Simulation summary

Q: What does HSE06 on r2SCAN geometries give for an O atom (bonded to 2 In and 2 Zn; 3.42 Å from the defect) at interstitial H (charge -1; as a hydroxyl; nearest metals Zn at 2.5 Å, Zn at 2.6 Å, Zn at 2.6 Å, In at 2.7 Å and In at 2.7 Å) in amorphous In-Zn oxide (In:Zn = 1:2) (remark: such values missed their lab check; a learned potential made the glass; it may ionize in a larger cell; metals trap two of the electrons, and in HSE06 such forms are almost never as stable as charge +1; includes a lasting rearrangement of the glass)?
A: The quadrupole coupling C_Q of ¹⁷O is 1.32 MHz.

Q: What does r²SCAN give for an O atom (bonded to 4 In at 2.12 to 2.20 Å) in amorphous In2O3 (a-In2O3) (quenched sample no. 5, free of defects) (remark: such values missed their lab check; a learned potential made the glass)?
A: The quadrupole coupling C_Q of ¹⁷O is -2.33 MHz and the field-gradient asymmetry η is 0.35.